Computed values

Si-O bond-breaking step in the wet etch of Si(CH₃)(OH)₂-OSiH₃ (low-k organosilicate glass cluster model) by aqueous F⁻ with NH₄⁺, associative route in 1 M pre-associated etchant with 3 extra explicit solvent waters | r²SCAN-D4/SMD//B3LYP-D4 (remark: this method missed its lab check; the change with temperature is unreliable) | log10 of the pseudo-first-order Eyring rate constant per bond in s⁻¹ at 80 °C and 1 mol/L preassociated etchant 2.5
InEt3 adsorbed on amorphous InGaZnO4 with 6.9 OH per nm², molecularly adsorbed at 0.86 per nm² | r²SCAN+rVV10 (remark: one small patch, and a learned potential made the glass; the surface is metastable, as it has a lower form) | net Bader charge of the adsorbate -0.05 e | change in vacuum level on adsorption 0.20 eV
a free-standing (100) film of 6 cation layers cut from polar orthorhombic (Pca21) HfO2, polar axis c, with 1 × (O replaced by 2 Cl) on each face per 25 Å² cell | HSE06 on r²SCAN+rVV10 geometries (remark: not checked against measurements; the k-mesh can miss a band edge) | IP (average of both sides) 8.91 eV | average electron affinity (EA) of the top and bottom surfaces 3.70 eV | computed energy gap (counting any surface states) 5.2 eV
gaseous FeBr(CO)4, name: bromotetracarbonyliron | r²SCAN-D4//ωB97X-D3(BJ) (remark: not checked against measurements) | IE_v 8.39 eV
reaction Rh(acac)2* + H* → Rh(acac)* + Hacac* on Si-terminated MnP-type RhSi(011) (axes b < a < c), Hacac: acetylacetone (enol), acac: acetylacetonate | RPBE//rev-vdW-DF2 | E_act vs. separately adsorbed reactants 1.48 eV
gas-phase RuOI fragmenting into RuI and atomic oxygen | B2GP-PLYP-D3(BJ)//ωB97X-D3(BJ) (remark: not checked against measurements; a ground state's spin is unsure) | bond cleavage energy at 0 K 4.91 eV
monoclinic ordered Hf₀.₅Zr₀.₅O₂ (Pc, monoclinic), defect pair of C at the O position and a vacancy on the O sublattice, alloy with ordered site occupancies, energetically preferred defect structure taken separately for each charge | r2SCAN meta-GGA (remark: its two charges lie on unlike sites or axes; not checked against measurements) | (0/+2) defect level above the top of the valence band 2.14 eV | dε(+2/0)/dP, referenced to the VBM 2 meV/GPa | rate of change with pressure of E_C − E_T for the (+2/0) level 11 meV/GPa
gaseous Fe(tfac)3, tfac: trifluoroacetylacetonato | PBE0-D3(BJ) (remark: a ground state's spin is unsure) | d_min(Fe-O), central atom to ligand 2.005 angstrom | longest Fe–O distance from central atom to ligand 2.029 angstrom | IAO atomic charge at the Fe center 1.85 e | net atomic charge of the central iron atom by Bader partitioning 2.00 e
monoclinic Co₂Al₉ (P2₁/c, monoclinic), r2SCAN-optimized geometry with lattice parameters a < b < c | HSE06 + Boltzmann transport with a constant mean free path (remark: not checked against measurements) | [ρ(B) − ρ(0)]/ρ(0) (orbital, B ⊥ J, mean of three axes, Bλ = 100 T nm) 3.0 % | [ρ(B) − ρ(0)]/ρ(0) (orbital, B ⊥ J, mean of three axes, Bλ = 1000 T nm) 64 % | orbital magnetoresistance with field parallel to current (average of three axes, B times mean free path = 100 T nm) 1.5 % | orbital magnetoresistance with field parallel to current (average of three axes, B times mean free path = 1000 T nm) 29 %
cubic CoSi (P2₁3, cubic), Mo at the Si position | PBEsol + defect scattering theory (remark: not checked against measurements; only the initial slope, as a whole at.% may add far less; may not be converged with the cell's size) | residual resistivity per atomic percent in the dilute limit 173 μΩ cm per at.%
O-site Cl dopant in amorphous InGaZnO (In/Ga/Zn = 1/3/2), average over sites, Fermi energy at the conduction band bottom, with respect to ½Cl₂ and ½O₂ | r2SCAN meta-GGA (remark: a learned potential made the glass; not checked against measurements) | defect formation energy E^f[X^q] for q = +1 2.15 eV
tetragonal-phase (P4mm) BaTiO₃(001) with RuO₂-terminated SrRuO₃(001) top and bottom contacts shorted together, 17 cation planes thick, ending in BaO, cubic perovskite SrRuO3 strained to fit the film, abrupt single-domain model, with Pb in place of all the outermost cations at its top interface, polarized away from the top interface | RPBE on r²SCAN+rVV10 geometries (remark: not checked against measurements; a band edge is near the Fermi level in r2SCAN+rVV10, so carriers may spill into the film; sensitive to spin in the reference capacitor) | change in the top electron barrier on going from the stoichiometric to the off-stoichiometric interface -0.12 eV
CH₃CH₂CH₂CH₃ adsorbed on the Al/Rh termination of RhAl(110) | rev-vdW-DF2 (remark: this method missed its lab check) | binding energy to the surface (negative if bound) -0.49 eV | formation energy with CH₄(g) and H₂(g) as reference states 1.46 eV
non-crystalline In–Ga–Zn oxide with [In]:[Ga]:[Zn] = 1:4:1, Ga atom (bonded to 4 O; 2.43 Å from the defect) at interstitial H (charge -1; as a hydroxyl; nearest metals Ga at 2.4 Å, Zn at 2.6 Å, In at 2.8 Å, In at 2.9 Å and Ga at 3.2 Å) | r2SCAN meta-GGA (remark: not checked against measurements; a learned potential made the glass; metals trap two of the electrons, and in HSE06 such forms are almost never as stable as charge +1; without the cell's charged background, about 0.2 eV higher per unit of positive charge; with the core hole its sign may differ) | Ga 1s XPS binding energy shift (initial-state approximation) referenced to the mean of all Ga sites in the defect-free film -0.45 eV | defect-induced initial-state shift in the Ga 1s binding energy of the same atom 0.08 eV
Al₃Sc(111) slab with one Zn atom substituted at the Sc site 2.6 Å below its Al/Sc-terminated surface | r²SCAN+rVV10 on rescaled rev-vdW-DF2 geometries (remark: the same calculation in rev-vdW-DF2 missed its lab check on pure metals) | E_sub (Zn replacing Sc, solid Zn and Sc as references) 2.46 eV | segregation energy relative to the equivalent site 4.9 Å below the surface (negative if this site is favored) -0.53 eV
gaseous W(CF3)F5, name: pentafluoro(trifluoromethyl)tungsten | ωB97M-V//ωB97X-D3(BJ) | F 2p AO contribution to the ionized MO (vertical ionization) 52 % | W 5d AO contribution to the ionized MO (vertical ionization) 18 % | C 2p AO contribution to the ionized MO (vertical ionization) 16 % | C 2s AO contribution to the ionized MO (vertical ionization) 7 % | ionized-orbital character not attributable to occupied free-atom shells (vertical ionization) 5 % | rms radius of the orbital vacated by ionization without geometry relaxation 1.7 angstrom
cubic diamond (C), substitutional Co impurity | r²SCAN with HSE06 band edges (remark: less sure for a partly filled d or f shell; the host's gap may be too narrow; this method missed its lab check) | (0/+1) defect level above the top of the valence band 2.18 eV | (0/+1) defect level below the bottom of the conduction band 3.12 eV | (-1/0) defect level above the top of the valence band 3.54 eV | (-1/0) defect level below the bottom of the conduction band 1.76 eV | (-2/-1) defect level above the top of the valence band 4.75 eV | (-2/-1) defect level below the bottom of the conduction band 0.55 eV
gas-phase TiF₃Cl fragmenting into TiF₂Cl and atomic fluorine | B2GP-PLYP-D3(BJ)//ωB97X-D3(BJ) (remark: not checked against measurements) | bond cleavage energy at 0 K 5.61 eV
cubic Al (Fm3̄m, cubic), Be_Al at the (111) CTB | r²SCAN (VASP) | ΔV_rel at a site remote from the fault plane -6.3 Å3
gaseous SbOBr3⁺, doublet, cation of: tribromooxoantimony | ωB97X-D3(BJ) | Hirshfeld atomic charge of Sb 0.66 e | Hirshfeld atomic charge of O -0.09 e | minimum Hirshfeld charge on a single Br atom 0.14 e | most positive bromine Hirshfeld atomic charge 0.15 e | Hirshfeld spin population ρ_spin(Sb) 0.04 | Hirshfeld spin population ρ_spin(O) 0.94
the gas-phase dissociative electron attachment e⁻ + ZnMe(GeH3) → Zn(GeH3) + CH3⁻ | ωB97M-V//ωB97X-D3(BJ) (remark: not checked against measurements) | reaction threshold energy from thermochemistry at 0 K 2.96 eV
O2 adsorbed on Rh(111) precovered with 3.0 CH2CHCH2 per nm², 1.01 nm² cell | rev-vdW-DF2 | net Bader charge of the adsorbate -0.85 e | change in work function due to adsorption 0.27 eV | wavenumber of the stiffest harmonic adsorbate mode 620 cm-1
Chevrel-phase Mo₃Se₄, r2SCAN-optimized geometry | HSE06 hybrid DFT (remark: this method found a gap on its coarse mesh, which may be false) | ρ₀λ product along a (constant mean free path approximation) 107 ×10⁻¹⁶ Ω m² | c-axis ρ₀λ figure of merit in the constant-mean-free-path approximation 198 ×10⁻¹⁶ Ω m² | ρ_0λ from the directionally averaged conductivity in the constant-mean-free-path approximation 127 ×10⁻¹⁶ Ω m²
gas-phase dissociation Si(allyl)F3 → SiF3 + allyl | PBE0-D3(BJ)//ωB97X-D3(BJ) (remark: not checked against measurements) | bond cleavage energy at 0 K 3.42 eV
cubic Pt (Fm3̄m, cubic), S_Pt at the (111) intrinsic stacking fault | r2SCAN meta-GGA (remark: this method missed its lab check; a lower structure may be missing; may be too low, as whole planes slid) | change in fault energy per 1% of sites, estimated for a dilute random solid solution -89.6 mJ/m²
interstitial hydrogen near the interfaces of a Hf₀.₅Zr₀.₅O₂/SiO₂ bilayer dielectric on Si(001), 4.8 Å into the amorphous Hf0.5Zr0.5O2 from interface 2, the first interface of SiO2 with Hf0.5Zr0.5O2, bonded to 1 O at charge +1, bonded to 1 Hf + 2 Zr at charge -1 | HISS (remark: one site in one model; the H stays a proton, with its electrons on the stack's own atoms; the same calculation in HSE06 missed its lab check) | U_eff = E(q+1) + E(q−1) − 2E(q) at q = 0 -2.03 eV
Si(100) (2×1) reconstructed surface with every dimer atom capped by one H, reaction RuCpEt(CO)2 → Ru(C5H5)(CO)2* + Et* (opening one of the surface's Si-Si bonds; RuCpEt(CO)2 = dicarbonyl(cyclopentadienyl)(ethyl)ruthenium), 1.18 nm² supercell, gas pressure 10 Pa | transition-state theory on r²SCAN+rVV10 (remark: this method missed its lab check on sticking probabilities; with estimated vibrations) | log10 of the site-normalized net reaction rate in s⁻¹ at 150 °C, with competing channels neglected -20.8 | log10 of the site-normalized net reaction rate in s⁻¹ at 250 °C, with competing channels neglected -16.9 | log10 of the site-normalized net reaction rate in s⁻¹ at 350 °C, with competing channels neglected -14.2 | log10 of the site-normalized net reaction rate in s⁻¹ at 450 °C, with competing channels neglected -12.2
interstitial O in a stack of monoclinic HfO2(010) between W(110) electrodes with 5.6 more O per nm², host: monoclinic HfO₂, distance from electrode surface plane: 9.7 Å at interface 1, defects per unit area: 9.4×10¹³ cm⁻² | r2SCAN meta-GGA (remark: one site in one model) | defect charge q for the Fermi level at that of the electrode -2 e | defect-to-electrode electron transfer (Bader charge analysis) -0.82 | Bader charge on O -1.32 e | d_min of the O atom (bond to Hf) 2.07 angstrom
substitutional fluorine impurity (F_O) in an amorphous oxide of In and Zn in the atomic ratio 5:1, 4-fold O site, pre-defect In–O distances 2.08/2.17/2.28/2.29 Å | HSE06 (relaxed in HSE06) (remark: a learned potential made the glass; not checked against measurements; one site in one model; in a larger cell the conduction band may take its electrons) | (-1/+1) defect level below the bottom of the conduction band -0.62 eV
gaseous GeBr3, name: tribromogermyl radical | ωB97M-V//ωB97X-D3(BJ) | ΔE_relax (cation, neutral geometry → cation geometry) -1.03 eV | change in anion energy upon geometry optimization from the neutral structure -0.84 eV
loss of one H atom from adsorbed COH to the surface, forming CO* and H*, on Si-terminated CoSi₂(111) | r²SCAN+rVV10//rev-vdW-DF2 (remark: the same calculation in rev-vdW-DF2 missed its lab check) | barrier height from the adsorbed reactant to the transition state 0.60 eV
amorphous indium zinc oxide with an atomic In:Zn ratio of 1:3, O atom (neighbours Zn at 1.92 Å (which has 3 O), Zn at 1.98 Å (4 O), In at 2.15 Å (6 O); 2.23 Å from the defect) at an O vacancy holding one H (charge -1; as H on metal; the missing O was bonded to 1 In and 3 Zn; nearest metals Zn at 1.5 Å, Zn at 1.7 Å, Zn at 1.8 Å, Zn at 2.6 Å and Zn at 2.9 Å) | HSE06 ΔSCF on r²SCAN geometries (remark: not checked against measurements; a learned potential made the glass; metals trap two of the electrons, and in HSE06 such forms are almost never as stable as charge +1; without the cell's charged background, about 0.2 eV higher per unit of positive charge) | O 1s core-level shift (CLS) from the mean O binding energy in the pristine film -0.76 eV